r²SCAN+rVV10 run on NiAs-type cobalt monosulfide, (101̄0) surface plane, 8.6 Å thick layer finished: density of states within about 0.2 eV of the Fermi energy = 0.822 states/eV per atom
r²SCAN run on cesium hexabromotungstate(IV) (No. 225) finished: density of states within about 0.2 eV of the Fermi energy = 1.383 states/eV per atom
r²SCAN+SOC run on PtTe₅ (No. 65), (100) surface plane, 6.2 Å thick layer finished: density of states within about 0.2 eV of the Fermi energy = 0.580 states/eV per atom
HSE06 run on Hf₃N₇Ti₂Zr₂ (No. 12), (001) surface plane, 13.9 Å thick layer finished: density of states within about 0.2 eV of the Fermi energy = 0.327 states/eV per atom
LDA run on delta′-dititanium nitride, (101) surface plane, 7.4 Å thick layer finished: density of states within about 0.2 eV of the Fermi energy = 0.920 states/eV per atom
optB88-vdW run on Pd5Ag (P4/mmm), (101) surface, 10.7 Å film finished: density of states within about 0.2 eV of the Fermi energy = 1.696 states/eV per atom
PBEsol run on AgCd (No. 221) finished: density of states within about 0.2 eV of the Fermi energy = 0.254 states/eV per atom, mean Fermi velocity ⟨v_F⟩ = 15.13 10⁵ m/s
TM run on NiAl2 (Immm), (100) surface, 6.2 Å film finished: density of states within about 0.2 eV of the Fermi energy = 0.388 states/eV per atom
N12 run on Ag₂ScZn (No. 99), (110) surface plane, 7.0 Å thick layer finished: density of states within about 0.2 eV of the Fermi energy = 0.759 states/eV per atom
r²SCAN+D3(BJ) run on Ca₂Cu₃Ga (No. 194), (101̄0) surface plane, 9.2 Å thick layer finished: density of states within about 0.2 eV of the Fermi energy = 0.469 states/eV per atom
r²SCAN+SOC run on LaPdGaAl (R3m), (11-20) surface, 4.2 Å film finished: density of states within about 0.2 eV of the Fermi energy = 1.158 states/eV per atom
r²SCAN run on Sr2IrCuO6 (I4/m), (100) surface, 8.0 Å film (remark: not the ground state) finished: density of states within about 0.2 eV of the Fermi energy = 0.235 states/eV per atom, spin polarization near the Fermi level = -6.92 %, max. atomic spin moment m_s = 1.228 μB
PBEsol run on Mg2PdBi (P4/mmm), (110) surface, 4.6 Å film finished: density of states within about 0.2 eV of the Fermi energy = 0.312 states/eV per atom
r²SCAN run on As₂CuHf₆ (No. 189) finished: density of states within about 0.2 eV of the Fermi energy = 0.641 states/eV per atom
r²SCAN+D3(BJ)-ATM run on Ag₄HfZn₅ (No. 123), (110) surface plane, 4.3 Å thick layer (remark: doubtful) finished: density of states within about 0.2 eV of the Fermi energy = 0.402 states/eV per atom
rev-vdW-DF2 run on Ge₂LaMgPd₂, (10-10) film, film thickness ~8 Å, plane indexed on the ordered lattice, Ag replacing the outermost Pd atoms (remark: doubtful) finished: density of states within about 0.2 eV of the Fermi energy = 0.631 states/eV per atom
PBEsol run on AgAlZr (No. 194), (112̄0) surface plane, 6.8 Å thick layer finished: density of states within about 0.2 eV of the Fermi energy = 1.003 states/eV per atom
r²SCAN run on WRu5, (10-10) film, about 8 Å thick ({11-20} on the underlying hexagonal axes), with Ir for the outermost Ru finished: density of states within about 0.2 eV of the Fermi energy = 1.012 states/eV per atom
LDA run on Ta2NbSi2 (P4/mbm), (100) surface, 6.7 Å film finished: density of states within about 0.2 eV of the Fermi energy = 0.944 states/eV per atom
mBEEF run on Co₂MgNb (No. 123), (110) surface plane, 8.6 Å thick layer finished: density of states within about 0.2 eV of the Fermi energy = 0.676 states/eV per atom, spin polarization near the Fermi level = -10.78 %, max. atomic spin moment m_s = 1.189 μB
PBEsol run on UPdSn (P63/mmc) finished: density of states within about 0.2 eV of the Fermi energy = 1.400 states/eV per atom, spin polarization near the Fermi level = 52.15 %, max. atomic spin moment m_s = 2.168 μB [expt.: UPdSn (GaGeLi type, P63mc): ordered moment 2 μB (for U, approximate value)]
r²SCAN run on Cs₂Po₅ (No. 12) finished: density of states within about 0.2 eV of the Fermi energy = 0.074 states/eV per atom
LDA run on epsilon-Ag₃Sn (No. 59), (100) surface plane, 4.8 Å thick layer finished: density of states within about 0.2 eV of the Fermi energy = 0.511 states/eV per atom
r²SCAN run on Al₂CuRu₃ (No. 164), (101̄0) surface plane, 10.9 Å thick layer finished: density of states within about 0.2 eV of the Fermi energy = 0.793 states/eV per atom
HSE06 run on NbNiTi (No. 46), (010) surface plane, 12.1 Å thick layer finished: density of states within about 0.2 eV of the Fermi energy = 0.742 states/eV per atom
r²SCAN+SOC run on Si₆VW₂ (No. 139), (110) surface plane, 4.5 Å thick layer finished: density of states within about 0.2 eV of the Fermi energy = 0.733 states/eV per atom
r²SCAN+D4+SOC run on Sr2Au2Al (Fdd2) finished: density of states within about 0.2 eV of the Fermi energy = 0.600 states/eV per atom
r²SCAN run on AsRhTi (No. 189), (101̄0) surface plane, 11.1 Å thick layer finished: density of states within about 0.2 eV of the Fermi energy = 0.804 states/eV per atom
PBEsol run on Al₂HfSc₄ (No. 166), (0001) surface plane, 14.5 Å thick layer finished: density of states within about 0.2 eV of the Fermi energy = 1.278 states/eV per atom
optB86b-vdW run on La₂NTe (No. 129) finished: density of states within about 0.2 eV of the Fermi energy = 0.498 states/eV per atom
HSE06 run on AgAuIn, (001) film, around 9 angstroms thick, outermost gold swapped out for tin (remark: doubtful) finished: density of states within about 0.2 eV of the Fermi energy = 0.263 states/eV per atom
HSE06 run on Fe₅Pd₂Pt₃ (No. 123), (101) surface plane, 10.6 Å thick layer finished: density of states within about 0.2 eV of the Fermi energy = 0.341 states/eV per atom, spin polarization near the Fermi level = -28.22 %, max. atomic spin moment m_s = 3.641 μB